Formula  Space group  System  Functional  Remark  Result
O₆ScTeY  P-31c, trigonal  hole-type charge carriers  HSE06 with spin–orbit coupling  The holes are so heavy that they may hop rather than move in bands, which the calculation assumes  Seebeck coefficient at room temperature and a carrier concentration of 1e+18 cm⁻³ 804 μV/K; Seebeck coefficient at room temperature and a carrier concentration of 1e+19 cm⁻³ 606 μV/K; Seebeck coefficient at room temperature and a carrier concentration of 1e+20 cm⁻³ 408 μV/K; Seebeck coefficient at room temperature and a carrier concentration of 1e+21 cm⁻³ 218 μV/K
MoSeTe₃W  P-6m2, hexagonal  calculated at 600 K  r2SCAN+rVV10  -  lattice thermal conductivity along the a axis 15 W/m·K; lattice thermal conductivity along the b axis 15 W/m·K; κL along c 0.70 W/m·K
Ba₂Cu₂S₅Zr  C2/m, monoclinic  mobile electrons  r2SCAN with spin–orbit coupling  The undoped crystal's own electrons and holes change the coefficient by 10 μV/K or more up to 10¹⁹ per cm³ at 600 K and up to 10²⁰ at 900 K, and the second set's often at heavier doping and lower temperature too. Those values hang on the gap, and on giving electrons and holes the same relaxation time. r2SCAN usually makes a gap too narrow. HSE06 gives these bands a gap of 0.95 eV  maximum S²σ/τ at room temperature 6.1 ×10¹⁰ W/(m K² s); maximum S²σ/τ at 600 K 16 ×10¹⁰ W/(m K² s); maximum S²σ/τ at 900 K 23 ×10¹⁰ W/(m K² s)
Sr3BiP  Pnma  -  r2SCAN+rVV10  -  square root of the a-axis mean-square displacement of Sr at 298 K 0.128 angstrom; u_rms(Sr) along b at 298 K 0.135 angstrom; root-mean-square displacement of strontium along the c axis at 298 K 0.137 angstrom; square root of the a-axis mean-square displacement of Bi at 298 K 0.122 angstrom; u_rms(Bi) along b at 298 K 0.140 angstrom; root-mean-square displacement of bismuth along the c axis at 298 K 0.139 angstrom
MoS₄W  Amm2, orthorhombic  hole-type charge carriers  HSE06 with spin–orbit coupling  -  Seebeck coefficient at room temperature and a carrier concentration of 1e+18 cm⁻³ 449 μV/K; Seebeck coefficient at room temperature and a carrier concentration of 1e+19 cm⁻³ 255 μV/K; Seebeck coefficient at room temperature and a carrier concentration of 1e+20 cm⁻³ 94 μV/K; Seebeck coefficient at room temperature and a carrier concentration of 1e+21 cm⁻³ 34 μV/K
AgErPb  P-62m, hexagonal  -  HSE06  -  Seebeck coefficient along a at zero doping and T = 300 K -1 μV/K; Seebeck coefficient along a at zero doping and T = 600 K 8 μV/K; Seebeck coefficient along a at zero doping and T = 900 K 23 μV/K; undoped thermopower at room temperature with ∇T along c -20 μV/K; undoped thermopower at 600 K with ∇T along c -27 μV/K; undoped thermopower at 900 K with ∇T along c -24 μV/K
langasite-type Al₃Ca₃NbO₁₄Si₂  -  -  r2SCAN  -  highest linear electro-optical (Pockels) coefficient 0.83 pm/V; maximum electro-optic figure of merit n³r 4.55 pm/V; maximum electro-optic figure of merit n³r/ε (ε along the field) 0.32 pm/V
LiC₅H₃O₄N₂·H₂O  P1, triclinic  -  r2SCAN+rVV10 and r2SCAN  signs depend on the cell's orientation  piezoelectric polarisation per unit strain, e21 0.13 C/m2; piezoelectric polarisation per unit strain, e22 0.08 C/m2; piezoelectric polarisation per unit strain, e23 -0.08 C/m2; piezoelectric polarisation per unit strain, e24 -0.13 C/m2; piezoelectric polarisation per unit strain, e25 -0.10 C/m2; piezoelectric polarisation per unit strain, e26 0.11 C/m2
Te₂W  R3m, rhombohedral  hole-type charge carriers  HSE06 with spin–orbit coupling  -  Seebeck coefficient at 600 K and a carrier concentration of 1e+18 cm⁻³ 558 μV/K; Seebeck coefficient at 600 K and a carrier concentration of 1e+19 cm⁻³ 360 μV/K; Seebeck coefficient at 600 K and a carrier concentration of 1e+20 cm⁻³ 169 μV/K; Seebeck coefficient at 600 K and a carrier concentration of 1e+21 cm⁻³ 56 μV/K
tetragonal C₂La  -  -  r2SCAN  -  plasma frequency along the a axis 5.2 eV; plasma energy along the c axis 6.6 eV
half-Heusler CoSbTi  F-43m, cubic  -  HSE06 with spin–orbit coupling  -  undoped Seebeck coefficient at 900 K in the density-of-states scattering model -20 μV/K
Cu₂HfSe₃  C2/m, monoclinic  mobile electrons  r2SCAN with spin–orbit coupling  The undoped crystal's own electrons and holes change the coefficient by 10 μV/K or more up to 10¹⁸ per cm³ at 600 K and up to 10¹⁹ at 900 K, and the second set's often at heavier doping and lower temperature too. Those values hang on the gap, and on giving electrons and holes the same relaxation time. r2SCAN usually makes a gap too narrow. HSE06 gives these bands a gap of 1.21 eV  Seebeck coefficient at 900 K and a carrier concentration of 1e+18 cm⁻³ -237 μV/K; Seebeck coefficient at 900 K and a carrier concentration of 1e+19 cm⁻³ -406 μV/K; Seebeck coefficient at 900 K and a carrier concentration of 1e+20 cm⁻³ -251 μV/K; Seebeck coefficient at 900 K and a carrier concentration of 1e+21 cm⁻³ -73 μV/K
As₂Cd  Pna2₁, orthorhombic  calculated at 600 K  r2SCAN+rVV10  -  cubic anharmonic force as a percentage of the harmonic force at classical thermal displacements 26; percent of heat-carrying phonon scattering due to four-phonon processes 22; coherence contribution to lattice thermal conductivity in percent 5
Ba₂SSe  R-3m, rhombohedral  -  r2SCAN+rVV10  -  vib. free energy (50 K) 20 meV per atom; vib. free energy (100 K) 14 meV per atom; vib. free energy (200 K) -12 meV per atom; vib. free energy (298 K) -51 meV per atom; vib. free energy (600 K) -212 meV per atom; vib. free energy (1000 K) -487 meV per atom
B₆MgNb₂  P6/mmm, hexagonal  -  r2SCAN  -  resistivity ρa at room temperature 10 micro-ohm cm; resistivity ρc at room temperature 25 micro-ohm cm
Fe4OF6  P42/nmc  -  r2SCAN+U  -  phonon cutoff frequency 541 1/cm; ωLO,max at Γ 540 1/cm; phonon band centre 260 1/cm; Debye temperature from the mean lattice vibrational frequency 499 K; width of the widest forbidden frequency range between phonon bands 0 1/cm; ZPE 48.4 meV per atom